{"compound": "V2MnSn2Si4", "space_group": "C2", "method": "PBEsol", "ΔHf [eV/atom]": -0.14}
{"compound": "ilmenite-type ZnSnO3", "system": "point defect Be_Zn, 1 of 8 replaced", "method": "HSE06", "substitutional energy [eV]": -1.24}